Compound	Space group	Case	Theory	Remark	Result	experimental value
ordered Ti2BiSb2.5As0.5	Amm2	(010)-plane biaxial strain: +2.4%	PET-OMat-S (machine-learned potential)	without LO-TO splitting	highest phonon wavenumber at q = 0 (without LO–TO splitting) 231 cm^-1	-
GaAlN2	R-3m	at 16 GPa	r2SCAN-L	-	theoretical direct band gap 3.646 eV	-
Sr2ScO3Cl	P4/nmm	under uniaxial strain of -1.5% in the [110] direction	DFT (PBEsol)	-	E_strain 1.904 meV per atom; σ (uniaxial, tension positive) -2.492 GPa	-
Mg5ZnS2Te4	Cm	-	HISS	-	hole conductivity effective mass (directional harmonic mean) 0.649 m_e; arithmetic mean of the Voigt and Reuss shear moduli 17.77 GPa; Young's modulus (Voigt–Reuss–Hill average) 47.26 GPa; ω_max(Γ) of the simulation cell 340.1 cm^-1; mixing energy relative to Zn3STe2 and Mg3STe2 in the Imm2 structure 20.05 meV per atom; Poisson's ratio ν_H in the Hill approximation 0.330	-
ordered In0.75Ga0.25P0.75Sb0.25	R3m	under uniaxial strain of -3% in the [1-100] direction	PET-OMat-S (machine-learned potential)	-	atomic volume 26.9 Å3/atom	-
Rb2MnSnS4	I-42m	-	N12	-	atomic volume 26.2 Å3/atom	-
CuAl2Se3I	Cm	-	DFT (PBEsol)	doubtful	static dielectric constant κ 8.8	-
Ti2ZnSb3	P-4m2	-	PET-OMAD-S (machine-learned potential)	without LO-TO splitting	highest phonon wavenumber at q = 0 (without LO–TO splitting) 252 cm^-1	-
Ti4N	Cmmm	-	TPSS	-	enthalpy of formation -0.78 eV per atom	-
Sc2GaN3	Immm	-	DFT (PBEsol)	-	B_0 213 GPa	-
In2AlNAs2	I-4m2	(001)-plane biaxial strain: +1%	r2SCAN+rVV10	-	atomic volume 21.8 Å3/atom	-
ordered Na0.5Li1.5BeTe0.5S1.5	Cm	-	r2SCAN+rVV10	-	atomic volume 18.2 Å3/atom	-
MgSc2GeO6	R3	-	vdW-DF-C09	-	theoretical direct band gap 4.409 eV	-
Au2AgZn	P4/mmm	-	MS-B86bl	-	enthalpy of formation -0.17 eV per atom	-
CsCuTe	P-6m2	-	PET-OMat-S (machine-learned potential)	-	B_0 25 GPa	-
Ir2NiSi6	P-3m1	-	HSE06 hybrid DFT	-	enthalpy of formation -0.53 eV per atom	-
ordered In0.5Al0.5N	Pmc21	(010)-plane biaxial strain: -0.8%	HSE03	-	theoretical bandgap 2.33 eV	In0.5Al0.5N (alloy, wurtzite, P63mc): optical gap = 2.56 eV (film, sputtered on sapphire, degenerate n-type 10^20-10^21 cm-3, Burstein-Moss shifted)
CoPt2Ni	C2/m	-	HSE06 hybrid DFT	-	atomic volume 13.7 Å3/atom	-
YSc2GaN4	Cmmm	-2.4% biaxial strain in the (001) plane	r2SCAN meta-GGA	-	lowest zone-centre optic mode frequency (negative when imaginary) 121.9 cm^-1	-
ordered ZnS0.6Se0.4	R3m	-	HSE06 hybrid DFT	-	theoretical direct band gap 2.618 eV	-
GeAlSbSe	P3m1	-	r2SCAN+D3(BJ)	-	lowest zone-centre optic mode frequency (negative when imaginary) 56.40 cm^-1	-
V2TaSn	Cmcm	-	MACE-MPA-0 (machine-learned potential)	-	arithmetic mean of the Voigt and Reuss shear moduli 62.31 GPa; Young's modulus (Voigt–Reuss–Hill average) 165.4 GPa; Poisson's ratio ν_H in the Hill approximation 0.328; longitudinal sound speed in the polycrystalline material 4.928 km s⁻¹; transverse wave speed c_T in a polycrystalline solid 2.496 km s⁻¹; θ_D^el 326.1 K	-
ZnPb3S3Se	R3m	-	r2SCAN meta-GGA	-	hole conductivity effective mass (directional harmonic mean) 0.204 m_e	-
YMn2Si2	Fmmm	-	PBEsol+DMFT	-	largest local d moment surviving at long times in the paramagnet 2.107 Bohr magnetons; maximum equal-time d-shell moment 2.716 Bohr magnetons	-